Computed values

According to B3LYP-D4/C-PCM with 12 explicit outer waters, TiCl(OH)<sub>3</sub>(H<sub>2</sub>O)<sub>2</sub>⁻ (aq) (octahedral, doublet) has a mean bond length from Ti to Cl of 2.698 Å, a mean bond length from Ti to hydroxide of 1.966 Å, a mean bond length from Ti to water of 2.291 Å, a number of hydrogen bonds donated to the outer waters of 5 and a number of hydrogen bonds accepted from the outer waters of 8.